formula & symmetry & functional & remark & bulk modulus [GPa] \\
\hline
AsBaBiMn$_2$ & I4mm, tetragonal & GGA-PBEsol & not the ground state & 65 \\
RuSi$_2$Ti$_2$ & Immm, orthorhombic & GGA-PBEsol & - & 185 \\
AlCdSbTe & R3m, rhombohedral & PET-OMAD-S (machine-learned potential) & - & 44 \\
CaCl$_4$Na$_2$ & Cmmm, orthorhombic & PET-OMat-S (machine-learned potential) & - & 15 \\
Cs4TeSe & P4/mmm & PBEsol+D3(BJ)-ATM & - & 14 \\
AsRbTe$_2$ & R3m, rhombohedral & GGA-PBEsol & - & 32 \\
Ge$_2$Hf$_2$NiPt & P$\bar{4}$m2, tetragonal & GGA-PBEsol & - & 159 \\
ReTaS$_{3}$Te & No. 156 & rVV10 & - & 52 \\
dimanganese phosphide & P4/nmm, tetragonal & GGA-PBEsol & not the ground state & 179 \\
CdHg2SeTe2 & P3m1 & PET-OMat-S (machine-learned potential) & - & 36 \\
RuCuAl & I4mm & PET-OMat-S (machine-learned potential) & - & 163 \\
HfInLiPt & F$\bar{4}$3m, cubic & GGA-PBEsol & - & 138 \\